[r2SCAN meta-GGA] Sc6O (space group Pnma): PDOS(EF) of scandium 3d orbitals per eV per atom of Sc = 0.85, PDOS(EF) of oxygen 2p orbitals per eV per atom of O = 0.033
[r2SCAN meta-GGA] YRh4Al8 (space group I4/mmm): PDOS(EF) of yttrium 4d orbitals per eV per atom of Y = 0.65, PDOS(EF) of rhodium 4d orbitals per eV per atom of Rh = 0.45, PDOS(EF) of aluminum 3p orbitals per eV per atom of Al = 0.31
[r2SCAN meta-GGA] TaW8Mo3 (space group C2/m): PDOS(EF) of tantalum 5d orbitals per eV per atom of Ta = 0.30, PDOS(EF) of tungsten 5d orbitals per eV per atom of W = 0.28, PDOS(EF) of molybdenum 4d orbitals per eV per atom of Mo = 0.31
[r2SCAN meta-GGA] CoPrSb2 (space group P4/nmm): PDOS(EF) of praseodymium 5d orbitals per eV per atom of Pr = 0.33, PDOS(EF) of cobalt 3d orbitals per eV per atom of Co = 0.58, PDOS(EF) of antimony 5s orbitals per eV per atom of Sb = 0.028, PDOS(EF) of antimony 5p orbitals per eV per atom of Sb = 0.25
[r²SCAN+rVV10] Mg6Sb5 (space group R-3c): PDOS(EF) of antimony 5s orbitals per eV per atom of Sb = 0.006, PDOS(EF) of antimony 5p orbitals per eV per atom of Sb = 1.19
[r2SCAN meta-GGA] Mg2Ga6Al (space group Amm2): PDOS(EF) of gallium 4s orbitals per eV per atom of Ga = 0.094, PDOS(EF) of gallium 4p orbitals per eV per atom of Ga = 0.28, PDOS(EF) of aluminum 3p orbitals per eV per atom of Al = 0.25
[r²SCAN+rVV10] CuSn3As4 (space group Pmn21): PDOS(EF) of copper 3d orbitals per eV per atom of Cu = 0.060, PDOS(EF) of tin 5s orbitals per eV per atom of Sn = 0.15, PDOS(EF) of tin 5p orbitals per eV per atom of Sn = 0.17, PDOS(EF) of arsenic 4s orbitals per eV per atom of As = 0.044, PDOS(EF) of arsenic 4p orbitals per eV per atom of As = 0.23
[r²SCAN+rVV10] NiIn2SnTe (space group P4/mmm): PDOS(EF) of nickel 3d orbitals per eV per atom of Ni = 0.22, PDOS(EF) of indium 5s orbitals per eV per atom of In = 0.058, PDOS(EF) of indium 5p orbitals per eV per atom of In = 0.15, PDOS(EF) of tin 5s orbitals per eV per atom of Sn = 0.055, PDOS(EF) of tin 5p orbitals per eV per atom of Sn = 0.13, PDOS(EF) of tellurium 5s orbitals per eV per atom of Te = 0.004
[r2SCAN meta-GGA] AgPd9La2 (space group P4/mmm): PDOS(EF) of lanthanum 5d orbitals per eV per atom of La = 0.45, PDOS(EF) of lanthanum 4f orbitals per eV per atom of La = 0.026, PDOS(EF) of palladium 4d orbitals per eV per atom of Pd = 0.56, PDOS(EF) of silver 4d orbitals per eV per atom of Ag = 0.17
[r2SCAN meta-GGA] Al4IrYSi2 (space group P4/mmm): PDOS(EF) of yttrium 4d orbitals per eV per atom of Y = 0.44, PDOS(EF) of iridium 5d orbitals per eV per atom of Ir = 0.066, PDOS(EF) of aluminum 3p orbitals per eV per atom of Al = 0.19, PDOS(EF) of silicon 3p orbitals per eV per atom of Si = 0.21
[r2SCAN meta-GGA] Ag3Mg4 (space group R-3): PDOS(EF) of silver 4d orbitals per eV per atom of Ag = 0.023
[r2SCAN meta-GGA] Ir4Rh3Fe (space group C2/m): PDOS(EF) of iron 3d orbitals per eV per atom of Fe = 0.69, PDOS(EF) of rhodium 4d orbitals per eV per atom of Rh = 1.08, PDOS(EF) of iridium 5d orbitals per eV per atom of Ir = 0.86
[r2SCAN meta-GGA] Zn5Cu2La (space group Immm): PDOS(EF) of lanthanum 5d orbitals per eV per atom of La = 1.14, PDOS(EF) of lanthanum 4f orbitals per eV per atom of La = 0.11, PDOS(EF) of copper 3d orbitals per eV per atom of Cu = 0.088, PDOS(EF) of zinc 3d orbitals per eV per atom of Zn = 0.008
[r2SCAN meta-GGA] Ta5Se8 (space group C2/m): PDOS(EF) of tantalum 5d orbitals per eV per atom of Ta = 0.43, PDOS(EF) of selenium 4p orbitals per eV per atom of Se = 0.073
[r2SCAN meta-GGA] Zn3Mg2 (space group Fdd2): PDOS(EF) of zinc 3d orbitals per eV per atom of Zn = 0.006
[r2SCAN meta-GGA] Ag4Mg7Ca3 (space group C2/m): PDOS(EF) of calcium 3d orbitals per eV per atom of Ca = 0.63, PDOS(EF) of silver 4d orbitals per eV per atom of Ag = 0.026